Computed values

Sb on B's site in cubic BAs (F-43m) (charge +1, 1 unpaired electron, no free-carrier scattering) was studied in PBEsol (partly with r²SCAN force constants) + T-matrix and Boltzmann transport (remark: the same calculation in r2SCAN missed its lab check on dopants that give free carriers; leaves out scattering by the defect's spin or reorientation; from a small supercell, whose images affect the defect strongly), where its lattice contribution to the thermal conductivity at 300 K with 1 × 10¹⁷ defects per cm³ equals 1230 W/(m·K), its lattice thermal conductivity κL (300 K, 1e18 defects/cm³) equals 1060 W/(m·K), its κ_lat(300 K) at a defect concentration of 1×10¹⁹ cm⁻³ equals 492 W/(m·K) and its κL at 300 K with 1 × 10²⁰ defects/cm³ equals 115 W/(m·K).
Interstitial Si in C (Fd-3m) (charge -1, 1 unpaired electron, no free-carrier scattering, 1e20 defects/cm³) was studied in PBEsol (partly with r²SCAN force constants) + T-matrix and Boltzmann transport (remark: the same calculation in r2SCAN missed its lab check on dopants that give free carriers; leaves out scattering by the defect's spin or reorientation; from a small supercell, whose images affect the defect strongly), where its LTC at 300 K with the defect modelled as massless and altering only the interatomic force constants equals 575 W/(m·K).
Within PBEsol (partly with r²SCAN force constants) + T-matrix and Boltzmann transport, the point defect Y_In in rhombohedral indium gallium zinc oxide (ZnInGaO4) (R3m, No. 160) (ordered model, neutral, 1e20 defects/cm³, averaged over directions) (remark: the same calculation in r2SCAN missed its lab check; the real, disordered material conducts heat much less well) is found to have a kL (T = 300 K, boundary scattering length 20 nm) of 5.35 W/(m·K), a kL (T = 300 K, boundary scattering length 100 nm) of 9.56 W/(m·K) and a kL (T = 300 K, boundary scattering length 1000 nm) of 16.2 W/(m·K).
Within HSE06 (partly with r²SCAN force constants) + T-matrix and Boltzmann transport, the point defect Ta_Si in diamond cubic silicon (Fd-3m, No. 227) (neutral, 1 unpaired electron) (remark: the same calculation in r2SCAN missed its lab check; leaves out scattering by the defect's spin or reorientation; rough, as its electronic state depends on the k-points) is found to have a lattice contribution to the thermal conductivity at 300 K with 1 × 10¹⁷ defects per cm³ of 171 W/(m·K), a lattice thermal conductivity κL (300 K, 1e18 defects/cm³) of 157 W/(m·K), a κ_lat(300 K) at a defect concentration of 1×10¹⁹ cm⁻³ of 116 W/(m·K) and a κL at 300 K with 1 × 10²⁰ defects/cm³ of 52.6 W/(m·K).
Y on C's site in 3C-SiC (F-43m) (charge +3, Y relaxed off the site, no free-carrier scattering, 1e20 defects/cm³) was studied in r²SCAN + T-matrix and Boltzmann transport (remark: this method missed its lab check on dopants that give free carriers; the defect's scattering is probably a little low; may not be converged in the phonon mesh), where its kL (T = 300 K, boundary scattering length 20 nm) equals 25.1 W/(m·K), its kL (T = 300 K, boundary scattering length 100 nm) equals 46.7 W/(m·K) and its kL (T = 300 K, boundary scattering length 1000 nm) equals 67.0 W/(m·K).
The point defect As_N in wurtzite aluminum nitride (P6_3mc, No. 186) (charge +1, 1 unpaired electron, no free-carrier scattering, averaged over directions) was studied in r²SCAN + T-matrix and Boltzmann transport (remark: this method missed its lab check on dopants that give free carriers; the defect's scattering is probably a little low; leaves out scattering by the defect's spin or reorientation), where its lattice contribution to the thermal conductivity at 300 K with 1 × 10¹⁷ defects per cm³ equals 341 W/(m·K), its lattice thermal conductivity κL (300 K, 1e18 defects/cm³) equals 320 W/(m·K), its κ_lat(300 K) at a defect concentration of 1×10¹⁹ cm⁻³ equals 233 W/(m·K) and its κL at 300 K with 1 × 10²⁰ defects/cm³ equals 100 W/(m·K).
Within r²SCAN + T-matrix and Boltzmann transport, the point defect Ru_Si in zinc-blende GeSi (F-43m, No. 216) (ordered model, neutral, 1e20 defects/cm³) (remark: this method missed its lab check; the real, disordered material conducts heat much less well) is found to have a kL (T = 300 K, boundary scattering length 20 nm) of 8.10 W/(m·K), a kL (T = 300 K, boundary scattering length 100 nm) of 17.0 W/(m·K) and a kL (T = 300 K, boundary scattering length 1000 nm) of 31.5 W/(m·K).
The point defect Mo_Ga in 3C-gallium phosphide (charge +1, 2 unpaired electrons, no free-carrier scattering, 1e20 defects/cm³) was studied in r²SCAN + T-matrix and Boltzmann transport (remark: this method missed its lab check on dopants that give free carriers; leaves out scattering by the defect's spin or reorientation), where its phonon thermal conductivity at 300 K with the defect's mass mismatch but unchanged force constants equals 81.6 W/(m·K).
The point defect Sb_Ga in α-gallium(III) oxide (R-3c, No. 167) (charge +2, no free-carrier scattering, averaged over directions) was studied in HSE06 (partly with r²SCAN force constants) + T-matrix and Boltzmann transport (remark: the same calculation in r2SCAN missed its lab check on dopants that give free carriers; the defect's scattering is probably a little low), where its lattice contribution to the thermal conductivity at 300 K with 1 × 10¹⁷ defects per cm³ equals 14.7 W/(m·K), its lattice thermal conductivity κL (300 K, 1e18 defects/cm³) equals 14.7 W/(m·K), its κ_lat(300 K) at a defect concentration of 1×10¹⁹ cm⁻³ equals 14.6 W/(m·K), its κL at 300 K with 1 × 10²⁰ defects/cm³ equals 13.8 W/(m·K) and its kL (300 K, defect conc. 1e21 cm⁻³) equals 10.0 W/(m·K).
Within r²SCAN + T-matrix and Boltzmann transport, the point defect C_Sn in rutile tin dioxide (P4_2/mnm, No. 136) (neutral, C relaxed off the site, like an interstitial beside a vacancy, 1e20 defects/cm³, averaged over directions) (remark: this method missed its lab check) is found to have a phonon thermal conductivity at 300 K with the defect's mass mismatch but unchanged force constants of 39.9 W/(m·K) and a phonon thermal conductivity at 300 K with defect-induced force-constant changes but no mass difference of 23.4 W/(m·K).
Within r²SCAN + T-matrix and Boltzmann transport, the point defect Zr_In in zinc-blende indium arsenide (F-43m, No. 216) (charge +1, no free-carrier scattering, 1e20 defects/cm³) (remark: this method missed its lab check on dopants that give free carriers; the defect's scattering is probably a little low; the host's gap nearly or wholly closes in this functional) is found to have a phonon thermal conductivity at 300 K with defect-induced force-constant changes but no mass difference of 15.7 W/(m·K).
Within r²SCAN + T-matrix and Boltzmann transport, a vacancy on Al's site in zinc-blende AlAs (F-43m) (charge -3, no free-carrier scattering) (remark: this method missed its lab check on dopants that give free carriers; the defect's scattering is probably a little low; the change in the bonds probably reaches beyond the atoms calculated; a lower structure may have been missed; this charge state may not be the stable one) is found to have a lattice contribution to the thermal conductivity at 300 K with 1 × 10¹⁷ defects per cm³ of 99.8 W/(m·K), a lattice thermal conductivity κL (300 K, 1e18 defects/cm³) of 94.3 W/(m·K), a κ_lat(300 K) at a defect concentration of 1×10¹⁹ cm⁻³ of 68.4 W/(m·K), a κL at 300 K with 1 × 10²⁰ defects/cm³ of 29.8 W/(m·K) and a kL (300 K, defect conc. 1e21 cm⁻³) of 10.3 W/(m·K).
The point defect As_Mg in B1 magnesium oxide (charge +1, no free-carrier scattering, 1e20 defects/cm³) was studied in PBEsol (partly with r²SCAN force constants) + T-matrix and Boltzmann transport (remark: the same calculation in r2SCAN missed its lab check on dopants that give free carriers; the defect's scattering is probably a little low), where its phonon thermal conductivity at 300 K with defect-induced force-constant changes but no mass difference equals 47.4 W/(m·K).
S on O's site in bixbyite In2O3 (Ia-3) (neutral, 1e20 defects/cm³) was studied in PBEsol (partly with r²SCAN force constants) + T-matrix and Boltzmann transport (remark: the same calculation in r2SCAN missed its lab check), where its phonon thermal conductivity at 300 K with the defect's mass mismatch but unchanged force constants equals 12.8 W/(m·K) and its phonon thermal conductivity at 300 K with defect-induced force-constant changes but no mass difference equals 11.6 W/(m·K).
Within HSE06 (partly with r²SCAN force constants) + T-matrix and Boltzmann transport, the point defect Sn_Al in alpha-aluminum oxide (R-3c, No. 167) (charge +1, no free-carrier scattering, 1e20 defects/cm³, averaged over directions) (remark: the same calculation in r2SCAN missed its lab check on dopants that give free carriers; the defect's scattering is probably a little low) is found to have a phonon thermal conductivity at 300 K with defect-induced force-constant changes but no mass difference of 34.8 W/(m·K).
The point defect Ta_In in zinc-blende indium phosphide (F-43m, No. 216) (neutral, 2 unpaired electrons, 1e20 defects/cm³) was studied in r²SCAN + T-matrix and Boltzmann transport (remark: this method missed its lab check; leaves out scattering by the defect's spin or reorientation), where its kL (T = 300 K, boundary scattering length 20 nm) equals 4.53 W/(m·K), its kL (T = 300 K, boundary scattering length 100 nm) equals 11.6 W/(m·K) and its kL (T = 300 K, boundary scattering length 1000 nm) equals 25.9 W/(m·K).